Computed values

Formula & Case & Theory & Remark & Minimum Al-Mo distance [angstrom] & Shortest Al–Al interatomic distance [angstrom] & Aluminum solute charge by Bader partitioning [e] & Dilation normal to the GB plane relative to the clean GB [angstrom] \\
\hline
Al segregated to the Σ3 (112)[1-10] coherent twin STGB in body-centred cubic Mo & sitting substitutionally on Mo positions, solute excess counted as 8.22 solute atoms per nm² & DFT (r2SCAN) & the solute's site lies off the boundary plane & 2.67 & 2.73 & 0.98 & -0.07 \\